1. cupric oxide in Cmce, orthorhombic, +0.5% uniaxial strain along [100]: LDA density of states within about 0.2 eV of the Fermi energy 0.743 states/eV per atom